- bare amorphous Al2O3, Si atom (in C4H12NSi; bonded to N and 2 C, and to O of the surface) of reacted SiMe3(NMe2) (split into C4H12NSi (on Al and O) and CH3 (on Al)), coverage 0.90 per nm²: PBEsol ΔSCF on r²SCAN+rVV10 geometries (remark: its lab check passed, but had no case like this; one small patch, and a learned potential made the glass; other products may be lower) Si 2p3/2 BE (vs. E_vac of the adsorbate-free surface, one-point calibration to experiment) 107.28 eV
- Cl-modified Mo(110) (1.2 Cl nm⁻² added to the bare surface), recoil ejection of MoCl from the surface, kick along the outward normal to the group MoCl as a whole with ligands that it shared with its neighbours, which has 10 Mo-Mo and 2 Cl-Mo bonds to the surface and whose Mo lies 1.92 Å below the highest atom, 0.84 nm² cell at 0 K, one trajectory after a recoil of 9.083 eV: r²SCAN molecular dynamics maximum atomic displacement in the slab as the MoCl clears the surface 0.21 angstrom
- 6L-WSe₂, AbA CaC AbA CaC AbA BcB stacked, sites lettered from the bottom, anions in capitals: rev-vdW-DF2 with spin-orbit coupling (remark: not checked against measurements) layer-projected weight of the valence band maximum (VBM) on layer 6 from the bottom 99 %, conduction-band minimum (CBM) located 0.56 of the way from Γ to K, measured from the upper-surface vacuum level -4.213 eV, fraction of the CBM probability density in layer 1 from the bottom 7 %, fraction of the CBM probability density in layer 2 from the bottom 22 %, fraction of the CBM probability density in layer 3 from the bottom 24 %, fraction of the CBM probability density in layer 4 from the bottom 30 %
- Cl substituting for Si at the coincidence interface of B20 CoSi(001) with two sheets of graphene, one solute atom per 0.77 nm², matched at 4:15 surface cells, rotated by 15°, graphene strained by 0.8% and -3%: r²SCAN+rVV10 (remark: not checked against measurements; an idealized interface, with no sites tried inside the graphene; r2SCAN probably overstates its magnetism; may not be fully relaxed; the host has moments that may be an artifact; the interface was relaxed in a higher electronic state) free-surface segregation energy from a substitutional site in bulk CoSi (negative if bound) (solute on the graphene fracture surface) -1.87 eV
- amorphous In-Ga-Zn-O (In:Ga:Zn = 2:1:3), Zn atom (bonded to 4 O; to 3 O without the defect; 3.64 Å from the defect) at interstitial H (charge -1; as H on metal; nearest metals Zn at 1.6 Å, In at 1.9 Å, In at 3.1 Å, In at 3.3 Å and Zn at 3.5 Å): HSE06 on r²SCAN geometries (remark: such values missed their lab check; a learned potential made the glass; usually not the lowest form at this charge) ⁶⁷Zn C_Q 30.9 MHz
- polar orthorhombic Hf₀.₂₅Zr₀.₇₅O₂ (space group 29) with a cation-site Si fraction of 3.12%, stress-free, one quasi-random Zr24Hf7SiO64 cell, uniform polarization reversal with the polar and spacer layers swapping roles: PBEsol (remark: the same calculation in r2SCAN+rVV10 missed its lab check; another path to the same state is lower; real films switch at far lower fields) intrinsic coercive field from the maximum slope of the switching path, forward 13.5 MV/cm, intrinsic switching field from the maximum slope of the energy path, backward 13.4 MV/cm
- zinc-blende GaAs in F-43m, Be on Ga's site next to a vacancy of Ga, charge -1, Cs symmetry, local vibrational mode: the 3rd highest of 3: r2SCAN (remark: the ground state's spin is unsure; a nearby empty level may soften the modes too much) harmonic frequency ω 429 cm^-1, harmonic vibrational frequency (64-site supercell, single k-point) 428 cm^-1
- Al/Ru-terminated RuAl(110) with adsorbed Ru(C₂H₅)Cl₃: optB88-vdW//rev-vdW-DF2 (remark: the same calculation in rev-vdW-DF2 missed its lab check) ΔEf [Ru(s), CH₄(g), HCl(g), H₂(g) reference] -1.99 eV
- initially bare Si(111)-(2×2) adatom–rest-atom surface after adsorption of 2.0 HBr per nm², removal of one surface atom as SiBr(g), 1.53 nm² cell: HSE06//r²SCAN+rVV10 (remark: not checked against measurements; a rebuilt layer, which a real surface needn't reach; an upper bound) energy cost of removal at the easiest site found, with any ligands abstracted from the surface 4.53 eV
- Sn_4 cluster on 1L-MoTe₂, lowest form found, unreacted with the surface: HSE06+D3(BJ)//r²SCAN+rVV10 (remark: the same calculation in r2SCAN+rVV10 missed its lab check) average adatom–adatom binding energy per atom of the cluster, isolated-adatom reference (positive = attractive) 1.28 eV, average energy per atom needed to remove all atoms of the cluster from the surface to vacuum as free atoms 2.72 eV, fragmentation energy into adsorbed clusters of 2 and 2 atoms 1.90 eV
- the gas-phase dissociative ionization e⁻ + La(SiMe3)Cl2 → LaCl2 + SiMe3⁺ + 2 e⁻: B2GP-PLYP-D3(BJ)//ωB97X-D3(BJ) (remark: not checked against measurements) thermochemical threshold at 0 K 8.53 eV
- amorphous In-Ga-Zn-O (In:Ga:Zn = 4:1:1), In atom (bonded to 5 O; 2.69 Å from the defect) at interstitial H (charge -1; as a hydroxyl; nearest metals In at 2.6 Å, In at 2.7 Å, In at 2.8 Å, Zn at 3.2 Å and In at 3.2 Å): HSE06 on r²SCAN geometries (remark: such values missed their lab check, which had only other elements; a learned potential made the glass; it may ionize in a larger cell; metals trap two of the electrons, and in HSE06 such forms are almost never as stable as charge +1) ¹¹⁵In NQCC (C_Q) 202 MHz
- silicon and cerium co-doped tetragonal-phase Hf₀.₅Zr₀.₅O₂ (P42/nmc), at 6.25% and 6.25% of cation sites, respectively, stress-free, one quasi-random Hf14Zr14Si2Ce2O64 cell: r²SCAN+rVV10 (remark: this method missed its lab check; the tetragonal cell is distorted, and is tetragonal only on average) energy above the polar orthorhombic phase (Pca2_1) -71.0 meV per formula unit
- Ta in Im-3m, Sn on Ta's site at the 1/2⟨111⟩ 71° mixed dislocation, Burgers vector 1/2⟨111⟩, line along ⟨111⟩, glide plane (110), one defect per 8.5 Å of line: r²SCAN on PBEsol geometries (remark: this method missed its lab check) dislocation binding energy Eb (Eb > 0 means attraction) 0.06 eV
- individual Pt atom on an uncovered ZrN(100) substrate: transition-state theory on rev-vdW-DF2 with r²SCAN+rVV10's prefactor (remark: the same calculation in r2SCAN+rVV10 missed its lab check on barriers; the program warned about an electronic state) hopping rate per path in the easiest direction at 25 °C 4.1e+08 s⁻¹, hopping rate per path in the easiest direction at 100 °C 2.1e+09 s⁻¹, hopping rate per path in the easiest direction at 250 °C 1.4e+10 s⁻¹, hopping rate per path in the easiest direction at 400 °C 3.8e+10 s⁻¹
- amorphous In-Zn mixed oxide with a molar In-to-Zn ratio of 1:1, Zn atom (bonded to 4 O; 3.85 Å from the defect) at an O vacancy (charge +2; the missing O was bonded to 4 In; nearest metals In at 2.6 Å, In at 2.7 Å, In at 2.7 Å, In at 2.8 Å and Zn at 3.4 Å): HSE06 on r²SCAN geometries (remark: such values missed their lab check; a learned potential made the glass; includes a lasting rearrangement of the glass) ⁶⁷Zn C_Q 24.4 MHz